{"compound": "zinc manganese sulfide ZnMn2S4", "space_group": "Fd-3m", "method": "r2SCAN meta-GGA", "shear modulus [GPa]": 17, "Young's modulus [GPa]": 47}
{"compound": "magnesium zirconium hydride MgZr2H6", "space_group": "P-3m1", "method": "r2SCAN meta-GGA", "shear modulus [GPa]": 52, "Young's modulus [GPa]": 134}